formula; symmetry; theory; result
ScAgCuSn; F-43m, No. 216; hybrid DFT (HSE06); "D(E) averaged from about 0.2 eV below to about 0.2 eV above E_F 0.279 states/eV per atom; mean Fermi velocity ⟨v_F⟩ 8.609 10⁵ m/s; Voigt–Reuss–Hill shear modulus 27.72 GPa; Young's modulus E in the Hill approximation 75.80 GPa; elastic stiffness constant C11 108.6 GPa; elastic stiffness constant C12 88.42 GPa"
VMoSi2; Pmm2, No. 25; PET-OMAD-S (machine-learned potential); mean atomic volume 13.6 A^3/atom